First-principles data

Q: What does DFT (r2SCAN) give for neutral iron on the nickel site (site 4 of 5) in Fe₃PtNi₈ (space group #10) (24-atom host supercell, chemical potentials taken from the elemental phases) (remark: doubtful: it includes the strain energy of another functional's geometry)?
A: The formation energy is 0.21 eV.

Task: estimate the DFT (r2SCAN) result for a neutral niobium vacancy (site 1 of 3) in ordered HfTa₀.₅Nb₁.₅N₃ (space group #156) (48-atom host supercell, chemical potentials taken from the elemental phases).
Answer: formation energy 2.78 eV

Q: What does TM give for a neutral germanium vacancy in PdGeS (space group #29) (24-atom host supercell, chemical potentials taken from the elemental phases) (remark: doubtful: it includes the strain energy of another functional's geometry)?
A: The formation energy is 3.29 eV.

Task: estimate the PET-OMAD-S (machine-learned potential) result for a neutral In vacancy in MgInAl (space group I4mm) (27-atom cell, from the pure elements).
Answer: formation energy 0.44 eV

Task: estimate the DFT (r2SCAN) result for a neutral Zr vacancy in ZrIn2Ga (space group I4/mmm) (36-atom cell, from the pure elements).
Answer: formation energy 2.80 eV

Task: estimate the hybrid DFT (HSE06) result for a neutral hafnium vacancy (12-fold site) in Hf₆PtAl₂ (space group #189) (27-atom host supercell, chemical potentials taken from the elemental phases) (remark: doubtful: it includes the strain energy of another functional's geometry).
Answer: formation energy 3.10 eV

Task: estimate the r2SCAN+rVV10 result for neutral germanium on the nickel site in Sr₃Ni₄Ge₄ (space group #217) (33-atom host supercell, chemical potentials taken from the elemental phases).
Answer: formation energy 0.84 eV

Task: estimate the hybrid DFT (HSE06) result for a neutral gallium vacancy (site 4 of 7) in ordered Ga₀.₈₇₅Al₀.₁₂₅P (space group #160) (48-atom host supercell, chemical potentials taken from the elemental phases) (remark: doubtful: it includes the strain energy of another functional's geometry).
Answer: formation energy 5.50 eV

Task: estimate the DFT (r2SCAN) result for neutral gallium on the antimony site in Zr₅Ga₂Sb (space group #69) (32-atom host supercell, chemical potentials taken from the elemental phases).
Answer: formation energy 1.19 eV

Q: What does hybrid DFT (HSE06) give for neutral hydrogen at an interstitial site in Nb₂Cr (space group #139) (27-atom cell, Cr-rich growth conditions) (remark: doubtful: it includes the strain energy of another functional's geometry)?
A: The formation energy is -0.52 eV.

Task: estimate the optB86b-vdW result for neutral nickel on the silver site in Ni₂AgAl₃ (space group #156) (24-atom host supercell, chemical potentials taken from the elemental phases) (remark: doubtful: it includes the strain energy of another functional's geometry).
Answer: formation energy -0.24 eV

Q: What does PET-MAD-S 1.6 (machine-learned potential) give for a neutral Si vacancy (5-fold site) in Ba2Al4Si3Ge (space group P-4m2) (30-atom cell, from the pure elements)?
A: The formation energy is 1.91 eV.